First-principles data

[r2SCAN] hexagonal CMn2Si in P6_3/mmc, No. 194: B_0 = 190 GPa